formula & symmetry & case & method & remark & result \\
\hline
R8 Ge & R$\bar{3}$, #148 & B$_{\mathrm{Ge}}$ (site 2 of 2), 1/32 substitution & vdW-DF-C09 & - & average DOS within approximately ±0.4 eV of the Fermi level 0.128 states/eV per atom \\
R8 Sn & R-3 & - & DFT-PBEsol & - & average DOS within approximately ±0.4 eV of the Fermi level 0.262 states/eV per atom \\
orthorhombic ordered Ta$_{0.5}$Nb$_{0.5}$N & Imm2, #44 & - & r2SCAN+SOC & - & average DOS within approximately ±0.4 eV of the Fermi level 0.062 states/eV per atom \\
tetragonal Al$_{12}$AgCuAu$_2$La$_4$ & I4mm, #107 & - & DFT-PBEsol & - & average DOS within approximately ±0.4 eV of the Fermi level 0.288 states/eV per atom; energy relative to the composition-weighted average of La$_2$AuAgAl$_6$ and La$_2$AuCuAl$_6$ in their P4mm forms -0.961 meV atom⁻¹ \\
rhombohedral TaS$_2$ & R$\bar{3}$m, #166 & Cl$_{\mathrm{S}}$ (site 2 of 2), 1/16 substitution & DFT (LDA) & - & average DOS within approximately ±0.4 eV of the Fermi level 0.469 states/eV per atom \\
monoclinic VTiSiGe & Cm, #8 & - & TPSS & - & average DOS within approximately ±0.4 eV of the Fermi level 0.655 states/eV per atom \\
trigonal Ge$_2$Si$_9$C & P3m1, #156 & - & LAK & doubtful: the average over energy may be far from the value at the Fermi level itself, and can even change the other way & average DOS within approximately ±0.4 eV of the Fermi level 0.040 states/eV per atom \\
orthorhombic Si$_2$CGe & Pmm2, #25 & - & DFT-PBE & - & average DOS within approximately ±0.4 eV of the Fermi level 0.119 states/eV per atom \\
hexagonal Ni$_4$LaNaSi$_2$ & P$\bar{6}$m2, #187 & La$_{\mathrm{i}}^{0}$, supercell size: 32 atoms & DFT-PBEsol & - & average DOS within approximately ±0.4 eV of the Fermi level 0.630 states/eV per atom \\
antiperovskite InSc$_3$C & Pm$\bar{3}$m, #221 & - & DFT-PBE & - & average DOS within approximately ±0.4 eV of the Fermi level 0.311 states/eV per atom; G$_{Hill}$ 82.34 GPa; Young's modulus (Voigt–Reuss–Hill average) 193.1 GPa; single-crystal elastic constant C11 212.2 GPa; single-crystal elastic constant C12 41.18 GPa; single-crystal elastic constant C44 80.29 GPa \\
HfMo2TiO8 & Pmmm & - & AM05+U & - & average DOS within approximately ±0.4 eV of the Fermi level 0.073 states/eV per atom; degree of spin polarisation around E$_F$ 97.59 %; highest spin moment of any atom 1.825 μ_B \\
Ta$_3$Br$_8$ & - & sheet & DFT (LDA) & doubtful: the average over energy may be far from the value at the Fermi level itself, and can even change the other way & average DOS within approximately ±0.4 eV of the Fermi level 0.254 states/eV per atom \\
trigonal Si$_6$Ge$_5$Sn & P3m1, #156 & Al$_{\mathrm{Si}}$ (site 3 of 6), dopant: Al, 5.56% & DFT (LDA) & - & average DOS within approximately ±0.4 eV of the Fermi level 0.091 states/eV per atom \\
trigonal Cu$_3$CdS$_4$ & P3m1, #156 & v$_{\mathrm{Cu}}^{0}$ (site 2 of 3), supercell size: 32 atoms & DFT-PBEsol & - & average DOS within approximately ±0.4 eV of the Fermi level 0.685 states/eV per atom \\
monoclinic PdPt$_3$Si$_4$ & Pm, #6 & v$_{\mathrm{Pt}}^{0}$ (site 1 of 3), supercell size: 32 atoms & DFT-PBE & - & average DOS within approximately ±0.4 eV of the Fermi level 0.243 states/eV per atom \\
hexagonal Y$_2$Ca$_2$CAs$_2$ & P$\bar{6}$m2, #187 & H$_{\mathrm{i}}^{0}$, supercell size: 28 atoms & DFT-PBEsol & doubtful: the average over energy may be far from the value at the Fermi level itself, and can even change the other way & average DOS within approximately ±0.4 eV of the Fermi level 0.184 states/eV per atom \\